## V_O with added N near the a-Al2O3/a-InGaZn4O7 interface, 1.0 Å from interface 1 on the amorphous InGaZn4O7 side
r²SCAN results
remark: one site in one model; shallow levels aren't counted; includes a wider rearrangement of the stack
stable charge with the Fermi level at the VBM of amorphous InGaZn4O7: 3 e
stable charge with the Fermi level at the CBM of amorphous InGaZn4O7: -1 e

## N replacing O near the interface of an amorphous HfO2 layer on amorphous InGaZn4O7, 2.7 Å from interface 1 on the amorphous InGaZn4O7 side
TASK results
remark: one site in one model; shallow levels aren't counted; includes a wider rearrangement of the stack
stable charge with the Fermi level at the VBM of amorphous InGaZn4O7: 3 e
stable charge with the Fermi level at the CBM of amorphous InGaZn4O7: -1 e